Compound  Space group  Theory  Relative total energy (P4/mmm phase taken as zero) [meV atom⁻¹]
Ta-Pt compound TaPt  P4/nmm  RPA@r2SCAN  8.25
ordered SrS$_{0.5}$Se$_{0.5}$  R-3m  r2SCAN  -8.14